- tetragonal Al₄Co₃Cu in P4/mmm: PBEsol minimum optical phonon frequency ω_min at the Γ point (imaginary modes negative) 118.5 cm⁻¹
- Rh2WO6 in P42/mnm, V substituting for W, 1 in 4: r²SCAN DOS near EF (about ±0.4 eV) 0.292 states/eV per atom
- MgNi4Ag4 in I4/mmm: SevenNet-l3i5 (machine-learned potential) elastic stiffness c44 54.35 GPa, max. Γ phonon freq. (computed cell) 280.3 cm⁻¹, Poisson's ratio (Hill) 0.366, longitudinal sound speed in the polycrystalline material 4.377 km s⁻¹, transverse acoustic velocity vT in polycrystalline form 2.014 km s⁻¹, elastic Debye temperature θD 274.0 K
- tetragonal Co₃Fe(100) surface in I4/mmm, 7.0 Å thick film: PET-OMat-S (machine-learned potential) γ_surf 2.59 J/m2
- BaSbAs in P3m1, (11-20) surface, 12.0 Å film: MVS DOS near EF (about ±0.2 eV) 0.287 states/eV per atom
- monoclinic Al₃N₂P in Cm, neutral N-site vacancy (site 4 of 4), 36-atom cell, chemical potentials of the pure elements: LDA (remark: doubtful: it includes the strain energy of another functional's geometry) E_form 4.44 eV
- trigonal C₂MoNb₂Ta in P3m1, Sn substituting for Ta, sublattice concentration 1/4: PBEsol DOS near EF (about ±0.4 eV) 0.383 states/eV per atom
- rhombohedral AtBaBiSr in R3m, K substituting for Sr, sublattice concentration 1/7: PBEsol (remark: doubtful) total magnetic moment per cell 0.500 Bohr magnetons, maximum spin magnetic moment on a single atom 0.071 Bohr magnetons
- D024 Pt₃Ti in P6₃/mmc, Mg substituting for Ti (site 2 of 2), sublattice concentration 1/12: TM (remark: doubtful: it includes the strain energy of another functional's geometry) substitution energy 0.50 eV
- PbSn2SSe2 in I4/mmm, (110) surface, 14.8 Å film: HSE06 (remark: doubtful: it includes the strain energy of another functional's geometry) γ_surf 0.13 J/m2
- RbSr2BiO5 in Immm, (100) surface, 8.5 Å film: r²SCAN γ_surf 0.71 J/m2
- tetragonal In₂PdSn₄Sr₂ in I4/mmm, neutral Pd self-interstitial, 36-atom cell, chemical potentials of the pure elements: r²SCAN E_form -0.04 eV